DFT results

formula & symmetry & case & functional & long-time local moment from DMFT [μB] & equal-time local moment from DMFT [μB] \\
\hline
YTa3N6 & Ia-3 & double counting: following, bands: r2scan, kelvin: 600 & r2SCAN+DMFT at 600 K, paramagnetic & 0.06 & 1.42 \\
IrCs$_{3}$O$_{4}$ & Pnma & double counting: following, bands: r2scan, kelvin: 600 & r2SCAN+DMFT at 600 K, paramagnetic & 0.00 & 1.33 \\